DFT results

Mn7CuO8 (space group P4/mmm, no. 123) was studied in HSE06 (remark: not the ground state), where its N(E) within ~0.4 eV of EF equals 0.139 states/eV per atom, its spin polarisation near the Fermi level equals 47.25 % and its maximum local spin moment equals 4.420 Bohr magnetons.

Within r²SCAN, InMnVF6 (space group P312, no. 149) (-3.6% axial strain in the [11-20] direction) is found to have an atomic volume of 16.6 Å³ per atom.

Within r²SCAN+rVV10, Pd2Se3 (space group R-3m, no. 166) (keeping the Pd2Te3 lattice) is found to have a N(E) within ~0.2 eV of EF of 0.383 states/eV per atom.

Within HSE06, Sn6S5 (space group C2/m, no. 12) (remark: doubtful: it includes the strain energy of another functional's geometry) is found to have an E_form of -0.21 eV/atom.

Within PBEsol, Na2SnF6 (space group P-31m, no. 162) is found to have a ρ of 3.733 g/cm3, a ⟨dNN⟩ of 2.059 Å, a lattice parameter a of 5.491 Å, a lattice parameter c of 4.746 Å and a mean distance d_avg of the 6 nearest atoms from the Sn site of 1.992 Å. In the lab, Na2SnF6 (tetragonal) shows a density of 3.64 g/cm³.

Within r²SCAN, Hg3Zn5S6Te2 (space group P3m1, no. 156) (-1% axial strain in the [0001] direction) is found to have a mean lateral strain ε_lat of 0.302 %.

Bi2RuNiO6 (space group P4/mmm, no. 123) was studied in LDA (remark: doubtful: it includes the strain energy of another functional's geometry), where its E_form equals -1.16 eV/atom.

YAuCu4 (space group F-43m) was studied in MACE-MPA-0 (machine-learned potential), where its longitudinal wave velocity of the polycrystalline aggregate equals 4.135 km s⁻¹, its vt (polycrystal) equals 2.120 km s⁻¹ and its ΘD (elastic) equals 285.1 K.